the aqueous cleavage of the Sn-O bond of Sn(CH3)(OH)2-OSn(OH)2CH3 (a cluster model of a tin-oxo resist) by H2PO4⁻ (1 M etchant, 3 more waters treated explicitly, bond from the metal to the incoming group forms first) was studied in ωB97M-V/SMD//B3LYP-D4 (remark: this method missed its lab check; the vibrations don't confirm a saddle; includes the metal's uptake of water; the metal may hold too few waters; forms with a further bridge, which can be much lower, were left out), where its Gibbs energy of the first transition state relative to the separated reactants (Sn-O forms, 25 °C) equals -4.7 kJ/mol.